Simulation summary

EuTl2 in No. 194
functional: r2SCAN
volume-normalized absorption cross section of a small nanosphere in water (400–700 nm): 14 μm²/μm³
volume-normalized absorption cross section of a small nanosphere in water (700–1350 nm): 3.0 μm²/μm³

(NH4)2Co(H2P2O7)2·2H2O in No. 2
functional: r²SCAN+U+rVV10
Co magnetic moment: 2.64 μB

CaPt2O4 in P42/mmc
functional: r2SCAN
unsigned quadrupole coupling constant (QCC) of O: 6.20 MHz
highest pure quadrupole resonance frequency of oxygen: 1.69 MHz

YCo2Al5 in No. 71
functional: r2SCAN
average volume per atom: 16 Å³ per atom

Sr2Rh2Si in No. 15
functional: r2SCAN
principal EFG component Vzz at the Sr site: -9.42 ×10²¹ V/m²
EFG asymmetry (Sr): 0.90
unsigned quadrupole coupling constant (QCC) of Sr: 69.5 MHz
highest pure quadrupole resonance frequency of strontium: 10.8 MHz
principal EFG component Vzz at the Rh site: -11.2 ×10²¹ V/m²
EFG asymmetry (Rh): 0.39

La2Mg4CoPd in No. 38
functional: r2SCAN
average QTAIM charge of La: 1.08 e
average QTAIM charge of Mg: 0.93 e
average QTAIM charge of Co: -2.88 e
average QTAIM charge of Pd: -3.01 e

Co2Rh5Ir2 in No. 12
functional: r2SCAN
Co 3d PDOS at EF (states/eV/Co atom): 1.06
Rh 4d PDOS at EF (states/eV/Rh atom): 1.00
Ir 5d PDOS at EF (states/eV/Ir atom): 0.94

Hf3IrAl3Si2 in No. 189
functional: r2SCAN
wavelength of the dip in R(λ): 460 nm
reflectance R(λ_dip): 46 %

C10H12CdCl2CuN4O7 in No. 2
functional: r²SCAN+rVV10
DOS effective mass md* of the conduction band: 14 m_e
NC (300 K): 1.3e+21 cm⁻³
gap to the next-higher conduction band in the same spin channel: 0.01 eV
energy of the opposite-spin conduction band minimum above the CBM: 0.24 eV
hole density-of-states effective mass: 14 m_e
300 K effective density of valence-band states NV: 1.2e+21 cm⁻³

Co2Ni in No. 164
functional: r2SCAN
average volume per atom: 11 Å³ per atom

Ra4LaIr3O12 in No. 12
functional: r2SCAN
n(O 2p) per atom summed over filled states: 5.0
occupied O 2p band center relative to the valence band maximum: -3.66 eV

La3RuBr3 in No. 214
functional: r²SCAN+rVV10
principal EFG component Vzz at the La site: 3.47 ×10²¹ V/m²
EFG asymmetry (La): 0.55
unsigned quadrupole coupling constant (QCC) of La: 17.3 MHz
highest pure quadrupole resonance frequency of lanthanum: 3.59 MHz
principal EFG component Vzz at the Ru site: -6.99 ×10²¹ V/m²
EFG asymmetry (Ru): 0.00